Calculated properties

gaseous PdMe2(PMe3), name: dimethyl(trimethylphosphine)palladium
functional: ωB97M-V//ωB97X-D3(BJ)
change in the cation's energy on relaxing from the neutral's geometry (the cation is rearranged): -2.20 eV

an As dangling bond (backed by one As, one Ga and one In) near the interface of Al2O3 on As-terminated In0.5Ga0.5As(001), 1.3 Å into the In0.5Ga0.5As from interface 1, the upper As-terminated (001) face of In0.5Ga0.5As against Al2O3, total charge 0, reaction: As• + NH3 → As-NH2 + H
functional: r²SCAN+rVV10
remark: one path at one site in one model; the released atom ends up bonded, not free; an end point may not be fully relaxed; may include a change elsewhere in the stack; more than one step, with one saddle converged; not checked against measurements
forward barrier: 3.01 eV

a-In–Ga–Zn–O with cation ratio In:Ga:Zn = 1:3:2, Zn atom (bonded to 5 O; 3.85 Å from the defect) at an O vacancy holding one H (charge -1; as H on metal; the missing O was bonded to 2 Ga and 2 Zn; nearest metals Ga at 1.8 Å, Zn at 2.2 Å, Ga at 2.4 Å, Zn at 3.3 Å and Ga at 3.6 Å)
functional: HSE06 on r²SCAN geometries
remark: such values missed their lab check; a learned potential made the glass; metals trap two of the electrons, and in HSE06 such forms are almost never as stable as charge +1
quadrupole coupling C_Q of ⁶⁷Zn: -15.3 MHz

a-In–Ga–Zn–O with cation ratio In:Ga:Zn = 1:4:1, Ga atom (bonded to 4 O at 1.78 to 1.86 Å), quenched structure 7, no defects
functional: HSE06 on r²SCAN geometries
remark: such values missed their lab check; a learned potential made the glass
quadrupole coupling C_Q of ⁷¹Ga: 21.6 MHz